DFT results

Calculations on interstitial O near the interface of SiO2 on Si(001) (model 2) (5.7 Å into the amorphous SiO2 from interface 2, bonded to 1 O + 1 Si at charge 0, bonded to 2 Si at charge -2) with HSE06 hybrid DFT (remark: one site in one model; this method missed its lab check) yield an a_iso (17O, atom with the most spin, q = -1) of -41.7 MHz.

Calculations on Zn on Al's site near the interface of amorphous Al2O3 on amorphous In3GaZn2O8 (1.3 Å into the amorphous Al2O3 from interface 1, at a site bonded to 4 O) with HSE06 hybrid DFT (remark: one site in one model; this method missed its lab check) yield an a_iso (17O, atom with the most spin, q = 0) of -38.5 MHz.

Calculations on Mg_Hf point defect close to the interface of amorphous HfO2 on amorphous SiO2 (within a-SiO2, 0.2 Å beyond interface 2, first shell of 7 O) with HSE06 hybrid DFT (remark: one site in one model; this method missed its lab check) yield an a_iso (17O, atom with the most spin, q = -1) of -46.8 MHz.

With HSE06 hybrid DFT, we obtain for O_i point defect near the interface of a-HfO2 on a-InGa3Zn2O8 (1.0 Å from interface 2 inside amorphous InGa3Zn2O8, coordinated by 1 Hf + 1 In + 2 O in the +2 charge state and by 2 Hf + 1 In in the -2 state) (remark: one site in one model; the defect moves or rebonds away from this site; this method missed its lab check) an a_iso (17O, atom with the most spin, q = -1) of -62.7 MHz.

Calculations on O_i point defect near the interface of a-HfO2 on a-InGaZnO4 (0.8 Å into the amorphous InGaZnO4 from interface 2, bonded to 1 Hf + 1 In + 1 O at charge +1, bonded to 1 Ga + 2 Hf at charge -2) with HSE06 hybrid DFT (remark: one site in one model; this method missed its lab check) yield an a_iso (17O, atom with the most spin, q = +1) of -45.4 MHz.

With HSE06 hybrid DFT, we obtain for O_i point defect near the interface of a-ZrO2 on a-SiO2 (0.4 Å into amorphous ZrO2 from interface 1, bonded to 1 O + 1 Zr at charge +2 and to 1 Si + 1 Zr at charge -2) (remark: one site in one model; this method missed its lab check) an a_iso (17O, atom with the most spin, q = -1) of -51.0 MHz.

Calculations on V_Ga–3H near the a-Al2O3/a-InGaZnO4 interface (2.2 Å from interface 1 on the amorphous InGaZnO4 side) with HSE06 hybrid DFT (remark: one site in one model; this method missed its lab check) yield an a_iso (17O, atom with the most spin, q = +4) of -45.2 MHz.